Calculated properties

Task: estimate the r2SCAN+rVV10 result for the etch step CH3F(g) → CH3 (on 1 Mo) + F (on 1 Mo) (CH3F breaking its C-F bond) on clean (001) facet of β-Mo2N (cell area 1.44 nm²) (remark: its electronic state is in doubt; r2SCAN+rVV10's magnetism here may be an artefact; the surface is metastable, as it has a lower form).
Answer: Bader atomic charge of the reacting molybdenum atom in the transition-state structure 1.18 e, Bader atomic charge of the reacting carbon atom in the transition-state structure 0.11 e and Bader atomic charge of the reacting fluorine atom in the transition-state structure -0.65 e